DFT results

Calculations on the reaction RuCp2* + O* → Ru(Cp)* + cyclo[CH(O)CHCHCHCH]* on Ru(0001) precovered with 5.0 O per nm² (1.59 nm² cell) with RPBE//rev-vdW-DF2 (remark: a lower path, on which other bonds change too, may exist; the barrier may be too low, as DFT didn't follow the whole path; the clean surface's value is doubtful; only an estimate, as no saddle converged; the clean surface's cell may differ in width) yield a transition-state energy relative to that on the clean surface, both referenced to the gas phase of 1.28 eV.
Calculations on polar o-Hf₀.₅Zr₀.₅O₂ with 6.25% of the cations replaced by Ca and 3.12% of the O sites left vacant as compensation ((111) film, 0% epitaxial strain, one Hf₁₅Zr₁₅Ca₂O₆₂ SQS supercell) with DFT (r2SCAN) (remark: not checked against measurements) yield a unit-cell dimension a of 5.267 Å, a unit-cell dimension along the b axis of 5.059 Å and a lattice constant c of 5.122 Å.